Simulation summary

| Compound | System | Functional | Remark | Thermochemical threshold E$_{th}$(0 K) [eV] |
|---|---|---|---|---|
| reaction Al(SiH$_3$)$_2$(g) + e⁻ → Al(SiH$_3$)⁺(g) + SiH$_3$⁻(g) + e⁻ | - | ωB97M-V//ωB97X-D3(BJ) | not checked against measurements | 7.44 |
| the gas-phase dissociative electron attachment e⁻ + AlMe2(dmae) → AlMe(dmae)⁻ + CH3 | dmae: 2-dimethylaminoethoxo | r2SCAN-D4//ωB97X-D3(BJ) | not checked against measurements | 3.19 |
| the gas-phase dissociative ionization e⁻ + Ir(OH)3 → Ir(OH)2 + OH⁺ + 2 e⁻ | - | CCSD(T)//ωB97X-D3(BJ) | not checked against measurements; a ground state's spin is unsure | 16.17 |
| gas-phase EI fragmentation pathway AgF$_2$ + e⁻ → AgF + F⁺ + 2e⁻ | - | ωB97M-V//ωB97X-D3(BJ) | not checked against measurements | 19.35 |
| reaction FeI$_3$(g) + e⁻ → FeI$_2$⁻(g) + I(g) | - | B2GP-PLYP-D3(BJ)//ωB97X-D3(BJ) | not checked against measurements | -1.24 |
| gas-phase reaction e + Ni(OAc) → Ni⁺ + OAc + 2e | - | CCSD(T)//ωB97X-D3(BJ) | not checked against measurements | 11.87 |
| dissociative electron ionisation of isolated Ga(SiH$_3$) (products: Ga, SiH$_3$⁺, 2 e⁻) | - | ωB97M-V//ωB97X-D3(BJ) | not checked against measurements | 10.24 |
| the gas-phase dissociative electron attachment e⁻ + Mo(CO)(CNMe) → Mo(CO)⁻ + CNMe | CNMe: methyl isocyanide | PBE0-D3(BJ)//ωB97X-D3(BJ) | not checked against measurements; a ground state's spin is unsure | 1.11 |
| gas-phase ion-pair formation e⁻ + Nb(NtBu)(NEt2)2 → Nb(NtBu)(NEt2)⁻ + NEt2⁺ (rearranged) + e⁻ | - | r2SCAN-D4//ωB97X-D3(BJ) | not checked against measurements; a ground state's spin is unsure | 8.33 |
| gas-phase dissociative electron attachment e⁻ + Ta(NtBu)H2 → TaH2 + NtBu⁻ | - | r2SCAN-D4//ωB97X-D3(BJ) | not checked against measurements; a ground state's spin is unsure | 5.99 |
| the gas-phase ion-pair formation e⁻ + VO(OiPr) → V(OiPr)⁺ + O⁻ + e⁻ | - | PBE0-D3(BJ)//ωB97X-D3(BJ) | not checked against measurements | 11.16 |
| the gas-phase dissociative ionization e⁻ + InHEt2 → InEt2⁺ + H + 2 e⁻ | - | r2SCAN-D4//ωB97X-D3(BJ) | not checked against measurements | 8.57 |